Calculated properties

half-Heusler FeZrTe was studied in r²SCAN + spin-orbit coupling (remark: The undoped crystal's own electrons and holes change the coefficient by 10 μV/K or more up to 10¹⁸ per cm³ at 900 K, and the second set's often at heavier doping and lower temperature too. Those values hang on the gap, and on giving electrons and holes the same relaxation time. r2SCAN usually makes a gap too narrow. HSE06 gives these bands a gap of 1.77 eV), where its undoped conductivity over relaxation time (900 K) equals 0.011 ×10¹⁸ per Ω m s.